Calculated properties

With HSE06, we obtain for K substituting for Na in Ag1 In2 Na1 Te4 (space group I-4, no. 82) (sublattice concentration 1/4) a calculated widest gap near the Fermi level of 1.419 eV and a calculated gap between filled and empty levels of 1.419 eV. Measurements on undoped GaAs (phase not stated) find a band gap of 1.42 eV (crystalline material). With HSE06, we obtain for In substituting for Ga in wurtzite GaAs (space group P6_3mc, no. 186) (sublattice concentration 1/18) a calculated widest gap near the Fermi level of 1.258 eV and a calculated gap between filled and empty levels of 1.258 eV. Calculations on a neutral vacant S site (site 1 of 4) in ordered Cd0.8Hg0.2S0.8Se0.2 (space group Cm, no. 8) (simulation box of 30 atoms) with M08-HX yield a calculated widest gap near the Fermi level of 3.314 eV and a calculated gap between filled and empty levels of 3.314 eV. Calculations on Zn substituting for V in MgVO3 (space group Cmcm) (8.33% Zn) with DD-r2SCANH (remark: doubtful) yield a calculated widest gap near the Fermi level of 2.820 eV. With HSE06, we obtain for La substituting for Ca in Bi2 Ca1 Li2 Na2 (space group R-3m, no. 166) (25% La-doped) a calculated widest gap near the Fermi level of 0.829 eV and a calculated gap between filled and empty levels of 0.000 eV. In experiments on S3 Zr1 (P21/m), the optical gap is 2.08 eV (ZrSe3 type, single crystal, indirect exciton gap, E perpendicular to b, optical absorption). With DD-RSH-CAM, we obtain for S3 Zr1 (space group P2_1/m, no. 11) a calculated widest gap near the Fermi level of 2.213 eV and a calculated gap between filled and empty levels of 2.213 eV. With WC, we obtain for Mg3ZnO4 (space group C2/m) a calculated widest gap near the Fermi level of 2.468 eV and a calculated gap between filled and empty levels of 2.468 eV. In the lab, undoped YNbO4 (C2/c) shows an optical gap of 4.3 eV (luminescence excitation spectrum). Calculations on Mn substituting for Nb in fergusonite YNbO4 (space group C2/c, no. 15) (sublattice concentration 1/4) with HSE06 yield a calculated widest gap near the Fermi level of 3.493 eV, a calculated gap between filled and empty levels of 3.493 eV, a net spin moment of the cell of 2 μB and a largest spin moment on one atom of 1.705 μB. With evGW0@r2SCAN, we obtain for a neutral Cl vacancy in CsSbCl6 (space group R-3) (32-atom cell) (remark: doubtful) a calculated widest gap near the Fermi level of 2.747 eV. With HSE06, we obtain for a neutral Se-on-Te antisite in a sheet of ordered ZrSe1.5Te0.5 (simulation box of 36 atoms) a calculated widest gap near the Fermi level of 0.753 eV and a calculated gap between filled and empty levels of 0.753 eV. Calculations on I substituting for S (site 5 of 10) in W4MoS10 (space group R3m) (1 in 30) with rVV10 yield a calculated widest gap near the Fermi level of 0.284 eV and a calculated gap between filled and empty levels of 0.000 eV. Calculations on β-CaB2H8 (space group P4_2/m, no. 84) with mBJ yield a calculated widest gap near the Fermi level of 6.954 eV and a calculated gap between filled and empty levels of 6.954 eV.